When Cs3InGa8 [I-4m2] is calculated with r2SCAN shifted to the HSE06 gap, the n_∞ is 5.03, the ion-clamped dielectric constant is 25.3, the n(589 nm) is 4.50, the zero-frequency electronic birefringence Δn(0) is 0.784, the birefringence Δn at 589 nm is 1.998 and the direct absorption onset at α = 1 μm⁻¹ is 0.77 eV.
We ran r2SCAN+rVV10 on CuKSeBr6 [C2, #5] and found that its nearest-neighbour bond length d(Cu–Br) is 2.37 Å, its nearest-neighbour bond length d(Se–Br) is 2.55 Å and its nearest-neighbour bond length d(K–Br) is 3.21 Å.
We ran DFT (r2SCAN) on Mg3NiPd2 [P-3m1] and found that its formation energy per atom is -0.49 eV per atom.
When PbTh2C [R-3m, #166] is calculated with DFT (r2SCAN), the occupied Pb 6p band center relative to the Fermi level is -1.85 eV, the C 2p electron count per atom (filled states) is 3.0 and the occupied C 2p band center relative to the Fermi level is -2.55 eV.